Computed values

Task: estimate the r2SCAN with HSE06 band edges result for crystalline W3HfN4 in contact with a-ZrO2, with 4.5 interfacial O atoms per nm² (remark: a learned potential made the glass; doubtful).
Answer: p-type SBH 3.492 eV

Task: estimate the r2SCAN with HSE06 band edges result for largely disordered BeHf on amorphous Al2O3 (remark: a learned potential made the glass; doubtful).
Answer: p-type SBH 4.851 eV

Task: estimate the r2SCAN+rVV10 with HSE06 band edges result for the orthorhombic YCuS2(100)/cubic InP(110) interface.
Answer: valence band discontinuity ΔEv (positive if higher in YCuS2) -0.85 eV and conduction band discontinuity ΔEc (positive if higher in YCuS2) 0.42 eV

Task: estimate the r2SCAN with HSE06 band edges result for crystalline MgTi in contact with a-Al2O3 (remark: a learned potential made the glass; doubtful).
Answer: p-type SBH 4.773 eV

Task: estimate the r2SCAN+rVV10 result for CsCl-type PrHg(110) grown on tetragonal MoSi2(001).
Answer: interfacial work of separation 2.75 J m-2, shortest interatomic distance across the interface 2.79 angstrom and ΔΦ (PrHg relative to MoSi2) -1.24 eV

Task: estimate the r2SCAN with HSE06 band edges result for the interface between InBi and InAlP2(001) (remark: this method failed its lab check).
Answer: n-type SBH 1.36 eV and p-type SBH 0.87 eV

Q: What does r2SCAN+rVV10 give for the cubic AlAs(111)A/cubic AlP(111)B interface, lattice match 3 (remark: not checked against measurements)?
A: The valence band discontinuity ΔEv (positive if higher in AlAs) is 0.59 eV and the conduction band discontinuity ΔEc (positive if higher in AlAs) is 0.38 eV.

Q: What does r2SCAN+rVV10 give for Pm-3m FeNi3(110) on Fm-3m PbSe(110) (remark: this method failed a lab check: work of separation)?
A: The interfacial work of separation is 2.07 J m-2.

Task: estimate the r2SCAN+rVV10 with HSE06 band edges result for the hexagonal Nb2GaC(0001)/6H SiC(0001)B interface (remark: this method failed a lab check: a barrier's change between two metals on one substrate).
Answer: n-type SBH 0.63 eV and p-type SBH 2.28 eV

Q: What does HSE06 + SOC give for InP0.25As0.75/InP0.0625As0.9375 on GaSb(001)?
A: The conduction band discontinuity ΔEc (positive if higher in InP0.0625As0.9375) is -0.091 eV, the valence band discontinuity ΔEv (positive if higher in InP0.25As0.75) is -0.041 eV, the calculated energy gap of InP0.25As0.75 is 0.435 eV and the calculated energy gap of InP0.0625As0.9375 is 0.303 eV.

Q: What does r2SCAN+rVV10 give for P42/mnm TiO2(110) on I-42d CdSiAs2(101)?
A: The interfacial work of separation is 0.44 J m-2, the shortest interatomic distance across the interface is 2.31 angstrom and the interface dipole Δ is 0.27 eV.

Q: What does r2SCAN+rVV10 give for P21/m TaSe3(001) on Fd-3m LiZn(110)?
A: The interfacial work of separation is 1.39 J m-2, the shortest interatomic distance across the interface is 2.41 angstrom and the ΔΦ (TaSe3 relative to LiZn) is 1.88 eV.

Q: What does r2SCAN+rVV10 give for rhombohedral Sb(0001) grown on α-Ti3AlC2(0001)?
A: The interfacial work of separation is 2.17 J m-2, the shortest interatomic distance across the interface is 2.65 angstrom and the ΔΦ (Sb relative to Ti3AlC2) is -0.78 eV.

Task: estimate the r2SCAN+rVV10 result for orthorhombic GeAsSe(001) grown on cubic KBr(100).
Answer: interfacial work of separation 0.20 J m-2, shortest interatomic distance across the interface 3.47 angstrom and interface dipole Δ 0.35 eV

Q: What does r2SCAN with HSE06 band edges give for the interface between V5Si3 and Si(110), with Sr segregation (remark: this method failed its lab check)?
A: The n-type SBH is 0.23 eV and the p-type SBH is 0.89 eV.

Q: What does HSE06 + SOC give for MgSe/Al0.1875Ga0.8125As0.3125Sb0.6875 on InP(110)?
A: The valence band discontinuity ΔEv (positive if higher in MgSe) is -2.533 eV, the calculated energy gap of MgSe is 3.533 eV and the calculated energy gap of Al0.1875Ga0.8125As0.3125Sb0.6875 is 0.919 eV.

Q: What does r2SCAN+rVV10 give for hexagonal YCuO2(11-22) grown on cubic InAs(100)?
A: The interfacial work of separation is 0.95 J m-2, the shortest interatomic distance across the interface is 2.15 angstrom and the interface dipole Δ is -0.77 eV.

Q: What does dielectric-dependent PBE0 give for the a-BO0.33N0.78/Si insulator-semiconductor interface (remark: a learned potential made the glass; this method failed its lab check)?
A: The calculated dielectric film band gap (Eg) is 6.172 eV.

Q: What does r2SCAN give for Co_Ti substitutional defect at the C54 TiSi2(311)/Si(111) interface (1.3×10¹⁴/cm²) (remark: another sort of site lies lower; the contact is strongly strained; an idealized interface; this method failed its lab check)?
A: The interstitial site energy in the bulk-like region of Si, referenced to the main interfacial site is 2.37 eV, the substitutional impurity energy in the first atomic plane of silicon, referenced to the principal interfacial site is -0.37 eV, the relative energy of an impurity replacing Ti in the first atomic layer of C54 TiSi2, with respect to the main interface site is 0.00 eV, the segregation-profile energy at the Ti site in the bulk-like region of C54-TiSi2, zero at the main interface site is 1.66 eV and the ΔE of the interstitial in bulk C54 TiSi2, referenced to the main interface site is 0.77 eV.

Task: estimate the r2SCAN+rVV10 result for tetragonal TiAl(110) grown on tetragonal BaTiO3(100) (remark: this method failed a lab check: work of separation).
Answer: interfacial work of separation 2.68 J m-2

Task: estimate the r2SCAN result for SiO2/Si(110):F_i, abrupt interface (0.8×10¹⁴/cm²) (remark: another sort of site lies lower; an idealized interface; this method failed its lab check).
Answer: ΔE_seg (bulk Si → interface) -1.33 eV and upward shift of the SiO2 band edges relative to silicon caused by the dopant 0.13 eV

Q: What does r2SCAN+rVV10 give for cubic FeNi3(111) grown on orthorhombic RuGa2(010) (remark: this method failed a lab check: work of separation)?
A: The interfacial work of separation is 3.67 J m-2.

Q: What does r2SCAN+rVV10 give for tetragonal SnO2(100) grown on tetragonal SrO2(001)?
A: The interfacial work of separation is 0.35 J m-2, the shortest interatomic distance across the interface is 2.54 angstrom and the interface dipole Δ is 0.97 eV.

Q: What does r2SCAN+rVV10 give for Ta(110)/MgO(110) (remark: this method failed a lab check: a work of adhesion's change between two substrates)?
A: The interfacial work of separation is 2.28 J m-2, the work of adhesion (lesser of the work of separation and twice the metal surface energy) is 2.28 J m-2 and the θc is 102 °.

Task: estimate the r2SCAN+rVV10 result for R-3m MgCN2(01-12) on P4/nmm SnO(001).
Answer: interfacial work of separation 0.25 J m-2, shortest interatomic distance across the interface 3.44 angstrom and interface dipole Δ 0.04 eV

Task: estimate the HSE06 + SOC result for Mg0.6875Hg0.3125S/Zn0.75Mg0.25S0.75Te0.25 on GaAs(001).
Answer: conduction band discontinuity ΔEc (positive if higher in Zn0.75Mg0.25S0.75Te0.25) 0.756 eV, valence band discontinuity ΔEv (positive if higher in Mg0.6875Hg0.3125S) -0.878 eV, calculated energy gap of Mg0.6875Hg0.3125S 2.594 eV and calculated energy gap of Zn0.75Mg0.25S0.75Te0.25 2.472 eV

Task: estimate the r2SCAN+rVV10 result for NbC(100)/monolayer GaTe.
Answer: work per unit area to rigidly separate the interface 0.491 J m-2, interfacial separation d_int 3.242 angstrom, contact work function 3.668 eV and ΔE_vac on adding the sheet 0.184 eV

Q: What does r2SCAN give for the interface between Pd3Sn and N-terminated diamond(100)?
A: The interface energy is 4.35 J m-2.

Task: estimate the r2SCAN+rVV10 result for CoAl(110) on Nb-ended NbB2(0001) (aluminium diboride structure).
Answer: interfacial work of separation 4.95 J m-2, work of adhesion (lesser of the work of separation and twice the metal surface energy) 4.95 J m-2, θc 32 ° and equilibrium interface separation deq 2.13 angstrom

Q: What does r2SCAN+rVV10 give for cubic C(100) grown on orthorhombic BaTiO3(100)?
A: The shortest interatomic distance across the interface is 1.43 angstrom.

Task: estimate the r2SCAN+rVV10 result for monolayer PtSTe stacked on monolayer MoTe2.
Answer: Eb 15.69 meV Å⁻², interface spacing 3.878 angstrom and interface dipole Δ -0.018 eV

Q: What does r2SCAN give for crystalline Ti3Mg on amorphous Al2O3 (remark: a learned potential made the glass)?
A: The vacuum work function of the separated metal slab is 3.957 eV and the unrelaxed Wad is 3.688 J m-2.